First-principles data

Formula, Symmetry, Method, Remark, "E_mix (ref. ZrPtSi2 and ZrPtGe2, both Pmn21) [meV per atom]"
Zr2Pt2Si3Ge, Pm, r2SCAN meta-GGA, doubtful: it includes the strain energy of another functional's geometry, 22.65